We ran rev-vdW-DF2 on the band of the skeletal bend at N bonded to two C and Si (mixed with the skeletal bend at Si bonded to two C, N and O; one mode per cell) at the reacting site after the step O-H* + SiMe3(NMe2) → O-SiMe2(NMe2)* + CH4 on a-SiO<sub>2</sub> with 4.1 surface OH sites per nm² (A<sub>cell</sub> = 1.5 nm²) (remark: not checked against measurements; one small patch, and a learned potential made the glass; the product may have lower forms; less sure, as it couples to atoms that were held) and found that its IR intensity per cell with the field normal to the surface is 6.7 km/mol.
When the band of the scissor of AsH2 bonded to Si (one mode per cell) at the reacting site after the step AsH3(g) → AsH2* + H* (at the two atoms of one dimer (bare Si and bare Ge)) on bare silicon (001) surface with a 2×1 reconstruction (A<sub>cell</sub> = 2.4 nm²) is calculated with rev-vdW-DF2 (remark: not checked against measurements; the product may have lower forms), the IR intensity per cell with the field normal to the surface is 0.4 km/mol.